{"formula": "Ga4TeSeS2", "case": "sheet, uniaxial ε = -1.5% along the shortest lattice translation", "xc": "MS2", "remark": "doubtful", "electron affinity (EA) [eV]": 3.81}
{"formula": "MgCl2", "case": "sheet, +0.5% in-plane biaxial strain", "xc": "r2SCAN meta-GGA", "electron affinity (EA) [eV]": 1.64}